When TaMoAu2 (space group Pmmm) is calculated with MACE-MPA-0 (machine-learned potential), the volume per atom is 17 Å^3/atom. When HfSnS4 (space group P-3m1) is calculated with rev-vdW-DF2, the volume per atom is 23 Å^3/atom. We ran GFN1-xTB (tight binding) on 3R-MoSSe (at p = 6 GPa) (remark: doubtful: it relaxed to a cell whose proportions differ from the given one's by over 8%) and found that its volume per atom is 17 Å^3/atom. When AuCuCoSn (space group P3m1) is calculated with PBEsol, the volume per atom is 17 Å^3/atom. When W2MoGeC4 (space group P3m1) (biaxial ε∥ = +0.5%, (11-20) plane) is calculated with PBEsol, the volume per atom is 12 Å^3/atom. When Ta2Ni4AlGe5 (space group I4/mmm) is calculated with PBEsol, the volume per atom is 14 Å^3/atom. We ran MACE-MPA-0 (machine-learned potential) on HfTi2O (space group Cmmm) and found that its volume per atom is 15 Å^3/atom. When FeRuSi2 (space group P4/mmm) is calculated with SOGGA11, the volume per atom is 12 Å^3/atom.